- reaction Ir(C2H4)2(Cp)* → Ir(C2H4)2* + (Cp)* on Al/Ir-terminated IrAl(110): rev-vdW-DF2 (remark: this method puts whole depositions too far uphill) ΔE of reaction with adsorbates at infinite separation -1.97 eV
- GaN, point defect As_Ga, μ_i = μ_i(pure element) for every species: rev-vdW-DF2 with HSE06 band edges (remark: not checked against measurements) energy of defect formation with the Fermi level at the gap centre 2.40 eV, thermodynamically stable charge state at E_F = E_VBM + E_g/2 2 e
- reaction cyclo[CCCHCHCH]* → CHCHCHCC* on Al-terminated θ-CuAl2(001): r²SCAN+rVV10//rev-vdW-DF2 (remark: not checked against measurements; the surface itself rearranges) ΔE of reaction with adsorbates at infinite separation 0.65 eV
- gaseous MoH(O)(SiH3O)I2: ωB97X-D3(BJ) electric dipole moment 2.23 D
- cubic LiAl3 [Pm-3m, no. 221], point defect Al_i: r²SCAN (remark: not checked against measurements; its lowest form is Al on Li's site plus Li interstitial) effective defect formation energy in the stoichiometric compound at 300 °C 2.36 eV, binding energy for Al on Li's site and Li interstitial (energy released on pairing) 0.03 eV
- m-ZrO2, point defect H_i, charge 0, spin 1/2, about C1 symmetry, nucleus: Zr with 7 O at 2.05 to 2.29 Å, 3.32 Å from the atom with the most spin: DD-PBE0 on HSE06 geometries (remark: hardly checked against measurements for such a metal; this charge is never the stable one; much of the isotropic part may be the PAW potential's error; the isotropic part is numerically unsure by about 3 MHz; the orbital term is left out, and may be large; the isotropic part lacks core polarization) ⁹¹Zr Fermi contact term A_iso 10.8 MHz
- Ge, C_Ge-H_i pair, at the measured lattice, charge -1, C3v symmetry, atom: the defect's H, with 1 C as neighbours: r²SCAN largest eigenvalue of the on-site force-constant matrix (all other atoms held fixed) 29.2 eV/Å², second-largest eigenvalue of the single-atom Hessian (all other atoms frozen) 4.03 eV/Å², on-site force constant along the softest direction (all other atoms fixed) 4.03 eV/Å², harmonic zero-point energy difference (H minus D) 87 meV
- reaction Ru(EtCp)(dmpd)* → Ru(CH3C(CH)CHC(CH2)CH3)(EtCp)* + H* on Ru(0001) precovered with 3.8 NH per nm², 1.59 nm² cell, dmpd: 2,4-dimethylpentadienyl: optB88-vdW//rev-vdW-DF2 (remark: the same calculation in rev-vdW-DF2 missed its lab check on clean surfaces' barriers; any barrier to entering the layer is left out) transition-state energy referenced to the vapour-phase reactant -0.13 eV
- fluorite-type Al2Pt: TASK (remark: not checked against measurements) resistivity–mean free path product, constant-λ approximation 8.22 ×10⁻¹⁶ Ω m²
- free-standing (-111) slab of monoclinic (P21/c) HfO2 with 6 cation layers, clean surfaces, 2 In substituting for Hf and 1 O vacancy per 44 Å² cell, dopants in the subsurface (second) cation layer: one-shot HSE06 on r²SCAN+rVV10 orbitals and geometries (remark: not checked against measurements; the k-mesh can miss a band edge) IP (surface near the dopants) 7.68 eV, E_vac − E_VBM at the far surface 7.61 eV, electron affinity (EA) at the face closest to the dopants 3.48 eV, electron affinity (EA) at the face farther from the dopants 3.40 eV, calculated energy gap (counting any surface states) 4.20 eV
- the gas-phase reaction GeH2(py) → GeH2 + pyridine, py: pyridine: a collision-limit estimate on ωB97M(2)//PBE0-D3(BJ) (remark: not checked against measurements) upper-limit estimate of log10(k_∞ / s⁻¹) at T = 200 °C 5.1, upper-limit estimate of log10(k_∞ / s⁻¹) at T = 300 °C 7.1, upper-limit estimate of log10(k_∞ / s⁻¹) at T = 400 °C 8.6
- D513 Cu2Al3(11-20) with one adsorbed N atom per cell, 142 Å² surface cell: r²SCAN (remark: not checked against measurements; a wider cell would probably scatter more) share of surface-reflected electrons that conserve k∥ 0.72, fraction of electron reflection that is interband 0.12
- clean Cu(111), Br atom (in BBr2; bonded to B, and to Cu of the surface) of reacted BBr3 (split into BBr2 (on Cu) and Br (on Cu)), adsorbate coverage of 1.14 per nm²: PBEsol ΔSCF on r²SCAN+rVV10 geometries (remark: its lab check passed, but had no case like this; other products may be lower) Br 3d5/2 XPS peak position on a Fermi-referenced binding-energy scale calibrated with one measured line 69.29 eV
- bare (100) face of TiN, reaction RuO4 → RuO3* + O* at a full inhibitor layer of HCOOH (bound by HCOOH → CHO2* + ½ H2; 5.6 per nm²), less one molecule per cell,, supercell area of 1.78 nm²: r²SCAN+rVV10 TS bond length of the reacting Ru–O pair 2.70 Å, TS bond length of the reacting Ru–Ti pair 3.60 Å, TS bond length of the reacting O–Ti pair 3.39 Å
- gas-phase dissociative ionization e⁻ + nPrCOOH → CH3CH2CH2CO2 + H⁺ + 2 e⁻, parent molecule: butyric acid: CCSD(T)//ωB97X-D3(BJ) 0 K thermochemical limit for the reaction 18.28 eV
- gaseous Mo(CO)2(NH3), name: amminedicarbonylmolybdenum: PBE0-D3(BJ)//ωB97X-D3(BJ) (remark: not checked against measurements) vertical electron detachment energy of the anion 0.78 eV
- amorphous In-Ga-Zn oxide (In:Ga:Zn = 2:1:1), O atom (bonded to 4 In; 2.56 Å from the defect) at interstitial H (charge -1; as H on metal; nearest metals Ga at 1.9 Å, In at 2.0 Å, Zn at 2.5 Å, In at 3.0 Å and In at 3.1 Å): HSE06 on r²SCAN geometries (remark: such values missed their lab check; a learned potential made the glass; usually not the lowest form at this charge) C_Q(¹⁷O) -1.32 MHz
- glassy InGaZnO4, Ga atom (bonded to 4 O; 2.87 Å from the defect) at interstitial H (charge -1; as H on metal; nearest metals In at 1.7 Å, Ga at 1.9 Å, Ga at 2.9 Å, In at 3.4 Å and In at 3.5 Å): LAK on r²SCAN geometries (remark: such values missed their lab check; a learned potential made the glass; usually not the lowest form at this charge) ⁷¹Ga C_Q 18.8 MHz
- amorphous In-Ga-Zn oxide (In:Ga:Zn = 3:1:2), O atom (bonded to 2 In and 1 Zn; 2.93 Å from the defect) at interstitial H (charge -1; as H on metal; nearest metals Zn at 1.7 Å, In at 1.9 Å, In at 2.8 Å, Zn at 3.0 Å and Zn at 3.2 Å): LAK on r²SCAN geometries (remark: such values missed their lab check; a learned potential made the glass; usually not the lowest form at this charge; includes a lasting rearrangement of the glass) C_Q(¹⁷O) 3.78 MHz
- amorphous SiO2 with 1.4 free OH per nm², etch step (*O)3Si(OH) + HF(g) → (*O)2SiF(OH) + *OH (HF breaking the Si-O back bond), at the Si that starts bonded to O at 1.62, O at 1.64, O at 1.64 and O at 1.66 Å, whose 1.64 Å bond breaks, 1.45 nm² cell: HSE06-D3(BJ)//r²SCAN+rVV10 with a ωB97M-V cluster correction (remark: r2SCAN+rVV10 missed its lab check on barriers; one patch of a glass that a learned potential made; one site of one small amorphous model; the surface is metastable, as it has a lower form) TS energy relative to isolated reactants 0.61 eV, reverse barrier 0.65 eV
- thermal ALD of RuSi on Ru/Si-terminated CsCl-type RuSi(110) from Ru(C6H6)(chd), then SiH2I2, doses: 10 Pa for 2 s then 100 Pa for 10 s, with 5 s purges, chd: 1,3-cyclohexadiene: a mean-field microkinetic model on rev-vdW-DF2 (worse than guessing on published processes) (remark: this model missed its lab check; growth from the precursor alone may be false; the model has no sink for the precursor's carbon, so any that stays limits growth; some by-products' volatility is assumed; self-limited growth, off the film's composition, with solid C favoured) net Ru deposition per ALD cycle at 400 °C 0.55 atoms/nm², net Si deposition per ALD cycle at 400 °C 0.83 atoms/nm²
- a-In-Ga-Zn-O (In:Ga:Zn = 1:1:2) containing an H_i defect, -1 charge state, OH with O bonded to Zn×2 (1.89/1.94 Å) and In (2.29 Å), d(H···O) = 1.56 Å to the next O: r²SCAN (remark: a learned potential made the glass; this method's wavenumbers just missed their lab check) harmonic vibrational frequency of the O-H stretch 2924 cm-1, R_O-H 1.002 Å, Bader charge of H 0.64 e
- gaseous HfCl2(NH3), name: amminedichlorohafnium: B2GP-PLYP-D3(BJ)//ωB97X-D3(BJ) S–T gap E_triplet − E_singlet (without ZPVE) 0.22 eV
- phosphorus–barium neutral-atom pair in isolation, collision: head-on, energy: CM frame, electronic state: lowest found: scalar-relativistic PBE0 (remark: not checked against measurements) internuclear separation at closest approach for E = 1000 eV 0.575 Å, internuclear separation at closest approach for E = 3000 eV 0.3868 Å